Calculated properties

With harmonic transition-state theory on rev-vdW-DF2, we obtain for the reaction Mo(N(CH3)2)4* → Mo(N(CH3)2)3* + N(CH3)2* on Mo(110) precovered with 9.1 NH per nm² (cell cross-section 1.75 nm^2) (remark: this method missed its lab check on clean surfaces' barriers; the layer rearranges into a higher form than its reference, and a lower one may exist; the barrier may be too high, as the path starts above the reactants' lowest state; may be too fast, as any rise to the separated fragments isn't counted) a log10 of the forward rate constant in s⁻¹ (200 °C) of 5.6, a log10 of the forward rate constant in s⁻¹ (300 °C) of 6.8 and a log10 of the forward rate constant in s⁻¹ (400 °C) of 7.6.
Calculations on the reaction CH3C(O)NCH2* + O* → CH3C(O)NCH* + OH* on Ru(0001) with harmonic transition-state theory on r2SCAN+rVV10//rev-vdW-DF2 (remark: the same calculation in rev-vdW-DF2 missed its lab check on barriers) yield a log10 of the forward rate constant in s⁻¹ (200 °C, per site at unit coverages) of -3.4, a log10 of the forward rate constant in s⁻¹ (300 °C, per site at unit coverages) of -0.5, a log10 of the forward rate constant in s⁻¹ (400 °C, per site at unit coverages) of 1.6 and a log10 of the backward rate constant in s⁻¹ (300 °C, per site at unit coverages) of 4.9.
Calculations on the adsorbate reaction HI* + O* ⟶ OH* + I* on the (111) surface of rhodium with harmonic transition-state theory on RPBE//rev-vdW-DF2 (remark: a lower minimum lies just before the saddle) yield a log10 of the forward rate constant in s⁻¹ (200 °C, per site at unit coverages) of 11.1, a log10 of the forward rate constant in s⁻¹ (300 °C, per site at unit coverages) of 11.3 and a log10 of the forward rate constant in s⁻¹ (400 °C, per site at unit coverages) of 11.4.